amorphous InGaZnO4 (a-InGaZnO4), O atom (bonded to 2 Ga and 2 Zn; 3.40 Å from the defect) at interstitial H (charge -1; as a hydroxyl; nearest metals Zn at 2.4 Å, Ga at 2.6 Å, In at 2.6 Å, In at 2.9 Å and Zn at 3.2 Å) by HSE06 on r²SCAN geometries (remark: such values missed their lab check; a learned potential made the glass; it may ionize in a larger cell; metals trap two of the electrons, and in HSE06 such forms are almost never as stable as charge +1; includes a lasting rearrangement of the glass) -> nuclear quadrupole coupling constant C_Q of ¹⁷O 2.13 MHz